Simulation summary

stannite Cu2MnSnS4 (space group I-42m) by Meep, on r²SCAN with the gap of HSE06 -> extinction ratio of the wire grid at 248 nm 27.6 dB, wire-grid polarizer transmittance at 248 nm 47 %